First-principles data

At the r2SCAN on r2SCAN+rVV10 geometries level, a freestanding Hf0.5Zr0.5O2 membrane with (110) faces and 8 cation layers, derived from the monoclinic P21/c polymorph (Hf planes alternating with Zr planes, H2O coverage: 5 per 38 Å² cell on each face) (remark: not checked against measurements; some molecules are loosely bound and turn easily; sensitive to the arrangement of H) shows an unsigned vacuum potential jump ΔV_vac between opposite faces of 0.24 eV.

At the r2SCAN+rVV10 level, a freestanding (101)-oriented nonpolar Pbcn ZrO2 thin film with a thickness of 8 cation layers (orientation given for a 5.0 × 5.6 × 5.2 Å bulk cell, each surface carrying 3 adsorbed H2O per 41 Å²) (remark: not checked against measurements; the Pbcn crystal isn't quite a minimum; sensitive to the arrangement of H) shows an unsigned vacuum potential jump ΔV_vac between opposite faces of 0.00 eV.

At the r2SCAN on r2SCAN+rVV10 geometries level, a freestanding HfO2 membrane with (110) faces and 8 cation layers, derived from the monoclinic P21/c polymorph (adsorbate density 1 HCl/38 Å² on each face) (remark: not checked against measurements; sensitive to the arrangement of H) shows an unsigned vacuum potential jump ΔV_vac between opposite faces of 0.00 eV.